DFT results

With r2SCAN+rVV10 with HSE06 band edges, we obtain for BaS(100) grown on MgO(100) a ΔEv (BaS relative to MgO) of 1.31 eV and a ΔEc (BaS relative to MgO) of -2.32 eV.
With r2SCAN+rVV10, we obtain for cubic ZnS(110) with an YCu5(10-10) overlayer a closest atomic contact across the interface of 2.35 Å and an interface dipole barrier of -1.02 eV.
With r²SCAN, we obtain for In4GaN5 in Cmc21, #36 a volume of 14.6 Å³ per atom.
Calculations on Fddd TiSi2(111) on Fm-3m BaO(100) with r2SCAN+rVV10 (remark: this method failed a lab check: work of separation) yield a work of separation of 1.09 J/m^2.
With a dielectric-dependent hybrid+SOC, we obtain for the β-Al0.75In0.25GaO3/β-Al1.5Ga0.5O3 heterojunction (substrate: β-Al1.25In0.25Ga0.5O3(−201)) a ΔEc (β-Al1.5Ga0.5O3 relative to β-Al0.75In0.25GaO3) of 0.712 eV, a calculated band gap of β-Al0.75In0.25GaO3 of 5.60 eV and a calculated band gap of β-Al1.5Ga0.5O3 of 6.77 eV.
With r2SCAN+rVV10 with HSE06 band edges, we obtain for a Nb2CS2 contact to 1L-ZrS2 (remark: this method failed a lab check: a barrier's change between two contacts, against spectra) a Schottky barrier Φn of 0.674 eV and a Schottky barrier Φp of 1.31 eV.
Calculations on Ac2O3(0001) with a SrF2(111) overlayer with r2SCAN+rVV10 yield a work of separation of 1.35 J/m^2, a closest atomic contact across the interface of 2.52 Å and an interface dipole barrier of 0.407 eV.
Calculations on the SiO2/BaCu interface with r²SCAN (remark: a learned potential made the glass) yield a Φm,eff of 2.96 eV, a metal work function after separation from the dielectric of 2.29 eV and an unrelaxed work of separation of 2.60 J/m^2.
Calculations on AlN(10-10) with an YGe(001) overlayer with r2SCAN+rVV10 yield a closest atomic contact across the interface of 2.25 Å and an interface dipole barrier of -0.452 eV.
In experiments on Y3CuGeS7 (P63), the band gap is 2.12 eV (hexagonal, approximate value). Calculations on Y3CuGeS7 in P63, #173 with HSE yield a calculated band gap of 2.86 eV.
With r2SCAN+rVV10 with HSE06 band edges, we obtain for ZnGa2O4(110) grown on AlAs(110) a ΔEv (ZnGa2O4 relative to AlAs) of -3.00 eV and a ΔEc (ZnGa2O4 relative to AlAs) of -0.558 eV.
With r2SCAN+rVV10, we obtain for P63mc BeO(11-20) on I-42d CuPN2(101) a work of separation of 0.864 J/m^2, a closest atomic contact across the interface of 1.80 Å and an interface dipole barrier of 0.240 eV.
With r²SCAN, we obtain for Ta3P in I-4, #82 a B0 of 235 GPa.
With GGA-PBEsol, we obtain for Ni4Hg2ZnAl2 in I4/mmm, #139 a net spin moment of 0.00 μ_B/atom.
With HSE06+SOC, we obtain for the In0.875Ga0.125As/In0.3125Al0.6875As heterojunction (substrate: InAs0.5625P0.4375(001)) a ΔEc (In0.3125Al0.6875As relative to In0.875Ga0.125As) of 0.894 eV, a ΔEv (In0.875Ga0.125As relative to In0.3125Al0.6875As) of 0.213 eV, a calculated band gap of In0.875Ga0.125As of 0.351 eV and a calculated band gap of In0.3125Al0.6875As of 1.46 eV.
Calculations on SnF3(100) grown on ScPdSb(100) with r2SCAN+rVV10 with HSE06 band edges yield a ΔEv (SnF3 relative to ScPdSb) of -3.27 eV and a ΔEc (SnF3 relative to ScPdSb) of 0.299 eV.
With r2SCAN+rVV10, we obtain for ZnP2(001) with a Zn3Mo2O9(101) overlayer, lattice match 2 a work of separation of 0.490 J/m^2, a closest atomic contact across the interface of 2.03 Å and an interface dipole barrier of 0.293 eV.
Calculations on 4H-SiC covered by Mg0.5Si0.5O0.91N0.39 with r²SCAN (remark: a learned potential made the glass) yield a gate insulator density ρ_ins of 2.72 g/cc and an electronic contribution to the insulator's dielectric constant of 2.88.
In experiments on the interface of SiO2 with ZnS, the valence band offset is 2.8 eV (ZnS's edge is the higher, (111) face). Calculations on cubic ZnS(100) grown on SiO2(001) (P41212) with r2SCAN+rVV10 with HSE06 band edges yield a ΔEv (ZnS relative to SiO2) of 1.92 eV and a ΔEc (ZnS relative to SiO2) of -2.24 eV.
Calculations on HfAl in R-3m, #166 with r²SCAN (remark: the magnetic order is undecided) yield a net spin moment of 0.01 μ_B/atom.
Calculations on a (110) slab of MnFeB2 in I41md, #109 with r²SCAN yield an electron work function of 5.02 eV.
Calculations on Fm-3m MgO(100) on P4/nmm AcOBr(001) with r2SCAN+rVV10 yield a work of separation of 0.297 J/m^2, a closest atomic contact across the interface of 3.01 Å and an interface dipole barrier of 0.268 eV.
With r2SCAN+rVV10, we obtain for trigonal Si3N4(10-10) with an AlP(110) overlayer a work of separation of 1.84 J/m^2, a closest atomic contact across the interface of 1.88 Å and an interface dipole barrier of 1.01 eV.
With r2SCAN+rVV10, we obtain for P42/mnm TiO2(100) on Ia-3 Gd2O3(110) a work of separation of 1.16 J/m^2, a closest atomic contact across the interface of 1.75 Å and an interface dipole barrier of 2.41 eV.
With r2SCAN+rVV10, we obtain for BaO(100) with a CaS(100) overlayer, lattice match 2 a work of separation of 0.426 J/m^2, a closest atomic contact across the interface of 2.24 Å and an interface dipole barrier of 1.20 eV.
Calculations on Na3Mg2Zn2Al3S10 in I-42d, #122 with r²SCAN yield a calculated direct gap Eg^dir of 3.64 eV.
Calculations on SrAlGeN3 in P21, #4 with HSE yield a calculated band gap of 4.19 eV.
Calculations on ScTaNi2Al2 in C2/m, #12 with r²SCAN (remark: the magnetic order is undecided) yield a largest local moment of 0.25 μB, a saturation magnetic polarisation Js of 0.00 T, a magnitude of the spin polarisation P at the Fermi energy of 0.00 % and an energy advantage of parallel spin alignment over the best alternative arrangement of -2 meV per magnetic atom.
Calculations on a NbC(100) contact to 1L-GeS with r2SCAN+rVV10 with HSE06 band edges (remark: this method failed a lab check: a barrier's change between two contacts, against spectra) yield a Schottky barrier Φn of 0.513 eV and a Schottky barrier Φp of 1.89 eV.
Calculations on RuO2(100) with a Cr2AlC(10-10) overlayer with r2SCAN+rVV10 yield a work of separation of 2.60 J/m^2, a closest atomic contact across the interface of 1.74 Å and a contact potential difference of -1.37 eV.
Calculations on ZrNb4Al2C3 in R-3m, #166 with r²SCAN yield a mass density of 6.42 g/cc, a ΔE vs. competing phases of 10 meV/atom, a cohesive energy per atom of 6.82 eV per atom and a density of states at the Fermi energy of 0.32 per eV per atom.
With GGA-PBEsol, we obtain for CrB-type zirconium monosilicide a B0 of 153 GPa.